Computed values

Sr2ZrHfO6 [P21/c] was studied in SevenNet-0 (machine-learned potential), where its lowest optical phonon at the zone centre (negative if imaginary) equals 84.48 cm⁻¹.
NiPd2Fe [P4/mmm] was studied in MACE-MPA-0 (machine-learned potential), where its lowest optical phonon at the zone centre (negative if imaginary) equals 123.9 cm⁻¹.
C4H10Se [P2_1] (external pressure of 2 GPa) was studied in r²SCAN+D3(BJ), where its lowest optical phonon at the zone centre (negative if imaginary) equals 42.51 cm⁻¹.
Within SevenNet-l3i5 (machine-learned potential), Ba2Mg6GaSi2 [Cm] is found to have a lowest optical phonon at the zone centre (negative if imaginary) of 44.30 cm⁻¹.
C26H12F6P2S4 [P-1] was studied in PET-MAD-S 1.6+D3(BJ) (machine-learned potential), where its lowest optical phonon at the zone centre (negative if imaginary) equals 18.31 cm⁻¹.
Within MACE-MPA-0 (machine-learned potential), CaCdCu4O6 [Pmm2] is found to have a lowest optical phonon at the zone centre (negative if imaginary) of 63.77 cm⁻¹.
Within PET-OMat-S (machine-learned potential), ZrVCu2Sn4 [P4mm] is found to have a lowest optical phonon at the zone centre (negative if imaginary) of 45.45 cm⁻¹.
Co5AlCu [I4mm] was studied in PET-OMat-S (machine-learned potential), where its lowest optical phonon at the zone centre (negative if imaginary) equals 110.0 cm⁻¹.